1. isolated Rh adatom on Ag(100): RPBE (remark: the same calculation in r2SCAN+rVV10 missed its lab check on barriers) hopping diffusion barrier in the easiest direction 0.892 eV, barrier for exchange with a surface atom 0.403 eV
2. isolated Ag adatom on Ru(0001) under 1.5% biaxial tensile strain: r2SCAN+rVV10 (remark: not checked against measurements; the program warned about an electronic state) hopping diffusion barrier in the easiest direction 0.075 eV
3. one adsorbed N atom on the bare (100) surface of TaC: rev-vdW-DF2 (remark: the same calculation in r2SCAN+rVV10 missed its lab check on barriers) hopping diffusion barrier in the easiest direction 1.353 eV
4. isolated Si adatom on Ir(100): r2SCAN+rVV10 (remark: this method missed its lab check on barriers) hopping diffusion barrier in the easiest direction 1.326 eV, barrier for exchange with a surface atom 1.238 eV